According to optB88-vdW, HfZrO4 (space group Pc) (+1% biaxial strain in the (001) plane, other dimensions held) has a calculated bandgap energy of 3.89 eV.